First-principles data

Formula & Space group & Method & Remark & Alloy formation enthalpy from the I-4 parent compounds Na2CdSnTe4 and Li2CdSnTe4 [meV/atom] \\
\hline
Cd1 Li1 Na1 Sn1 Te4 & I-4 & PBEsol & doubtful: the cell and its end members may not have kept one structure & -1.349 \\